First-principles data

ωB97X-D3(BJ) predicts that gaseous NbF5(C2H4)⁻ (doublet, anion of: (ethylene)pentafluoroniobium) has a maximum Hirshfeld net spin (α − β) at any one fluorine centre of 0.06 and a Hirshfeld spin population on the ethylene ligand of 0.27.